Simulation summary

Ta in bcc Mo (at the Σ13 (431)[-111] STGB) (occupying Mo lattice sites, 0.99 solutes per nm²) was studied in LAK + Landauer transport (remark: the same calculation in r2SCAN missed its lab check on pure metals' clean boundaries; may not be converged), where its specific resistance added to the clean boundary's equals 0.001 fΩ m², its specific resistance equals 0.863 fΩ m², its mean electron reflection probability equals 49.6 % and its Landauer conductance per area equals 0.5747 ×10¹⁵ S/m². Within PBEsol + Landauer transport, tungsten at the Σ3 (111) coherent twin boundary with a [1-10] tilt axis in fcc copper (occupying Cu lattice sites, 6.02 solutes per nm²) (remark: the same calculation in r2SCAN missed its lab check on pure metals' clean boundaries; the solute hardly binds there; the solute's site lies off the boundary plane; may not be converged) is found to have a specific resistance added to the clean boundary's of 1.38 fΩ m², a specific resistance of 1.40 fΩ m², a mean electron reflection probability of 61.0 % and a Landauer conductance per area of 0.4350 ×10¹⁵ S/m². Within r2SCAN + Landauer transport, the H-containing (21-31) twin boundary (TB) in HCP Ru (interstitial impurity, 3.21 impurity atoms per nm²) (remark: this method missed its lab check on pure metals' clean boundaries; may not be converged) is found to have a specific resistance added to the clean boundary's of 0.004 fΩ m², a specific resistance of 0.772 fΩ m², a mean electron reflection probability of 53.9 % and a Landauer conductance per area of 0.6984 ×10¹⁵ S/m².